When Ni2WCrBa2As4 in C222, orthorhombic (1:1 superlattice) is calculated with DFT-PBEsol, the ρ is 7.513 g/cc, the mean distance to the closest neighbouring atom is 2.611 Å, the cell length a is 5.592 Å, the lattice constant b is 13.11 Å, the unit cell dimension c is 5.592 Å and the average distance between Cr and its 4 nearest neighbours is 2.431 Å.